Calculated properties

Q: What does DFT (r2SCAN) give for Cu2NiLa [No. 166]?
A: The energy of formation is -0.13 eV per atom.

Task: estimate the PBEsol+D3(BJ) result for ZnMg3Se4 [No. 166] (remark: doubtful: it includes the strain energy of another functional's geometry).
Answer: energy of formation -1.09 eV per atom

Q: What does r2SCAN+SOC give for MoNbN [No. 129]?
A: The energy of formation is -0.90 eV per atom.

Q: What does SevenNet-l3i5 (machine-learned potential) give for Au2Sb [Fm-3m]?
A: The energy of formation is 0.09 eV per atom.

Task: estimate the r2SCAN+SOC result for Cu4ZnNb [No. 216].
Answer: energy of formation 0.09 eV per atom

Task: estimate the DFT (PBEsol) result for GaCu2Ti [No. 194].
Answer: energy of formation -0.25 eV per atom

Q: What does PET-OMAD-S (machine-learned potential) give for PtMgCuSb [No. 216]?
A: The energy of formation is -0.26 eV per atom.

Q: What does PET-MAD-S 1.6 (machine-learned potential) give for TiAg3NaS4 [No. 215]?
A: The energy of formation is -0.84 eV per atom.

Task: estimate the DFT (PBEsol) result for magnesium hafnate [No. 63].
Answer: energy of formation -3.06 eV per atom

Q: What does TM give for NbTi2C2 [No. 15] (remark: doubtful: it includes the strain energy of another functional's geometry)?
A: The energy of formation is -0.77 eV per atom.

Task: estimate the r2SCAN+D3(BJ)-ATM result for Ga3In3Sb2As3P [No. 8].
Answer: energy of formation -0.29 eV per atom

Q: What does PET-MAD-S 1.6 (machine-learned potential) give for YTeF [No. 186]?
A: The energy of formation is -2.77 eV per atom.

Task: estimate the DFT (LDA) result for Sc4SeTe5 [No. 166].
Answer: energy of formation -1.34 eV per atom

Task: estimate the DFT (PBEsol) result for ZnRb2O2 [No. 139].
Answer: energy of formation -1.31 eV per atom

Q: What does LAK give for GaInSb2P4 [No. 38] (remark: doubtful: it includes the strain energy of another functional's geometry)?
A: The energy of formation is 0.10 eV per atom.

Task: estimate the hybrid DFT (HSE06) result for potassium lithium tungstate [No. 82].
Answer: energy of formation -2.26 eV per atom

Q: What does DFT (r2SCAN) give for InBaN [No. 129]?
A: The energy of formation is -0.51 eV per atom.

Task: estimate the DFT (PBEsol) result for AgY2C [No. 166].
Answer: energy of formation -0.27 eV per atom

Task: estimate the DFT (PBEsol) result for NiZnSb2 [No. 164].
Answer: energy of formation -0.16 eV per atom

Task: estimate the PBEsol+D3(BJ) result for Hg3CdTe4 [No. 115].
Answer: energy of formation -0.11 eV per atom

Task: estimate the hybrid DFT (HSE06) result for SnSi3Ge4 [P3m1] (remark: doubtful: it includes the strain energy of another functional's geometry).
Answer: energy of formation 0.08 eV per atom

Q: What does PET-MAD-S 1.6 (machine-learned potential) give for Na6Fr2Te3Se [No. 42]?
A: The energy of formation is -1.07 eV per atom.

Q: What does hybrid DFT (HSE06) give for NbTaZr2O8F2 [No. 3]?
A: The energy of formation is -3.25 eV per atom.

Q: What does DFT (r2SCAN) give for Au2GeSb [R3m]?
A: The energy of formation is 0.10 eV per atom.